- Li5Fe3(PO4)4 (space group P21/c), element: Li: r2SCAN+U mean Li–host binding energy 4.61 eV, average voltage for full Li extraction 4.61 V, ΔV/V0 on Li insertion (V0 = volume of the Li-free host) -5.1 %, E_hull of the fully Li-depleted phase (that phase excluded from the hull) 172 meV per atom, theoretical gravimetric energy density (Li-ion cathode) 1061 Wh/kg